Calculated properties

FE Hf0.5Zr0.5O2 (orthorhombic, Pca21, (001) orientation) contacted on both sides by HfN(001) electrodes shorted together, 8 cation layers, ordered alloy, rock-salt HfN pseudomorphic to the film, abrupt, single domain, P = 0 for cubic fluorite, layers numbered from the interface the polarization points away from
functional: r2SCAN+rVV10
remark: not checked against measurements; the film became distorted at an interface
Bader charge averaged over the cations in cation plane 7: 2.66 e
Bader charge averaged over the cations in cation plane 8: 2.39 e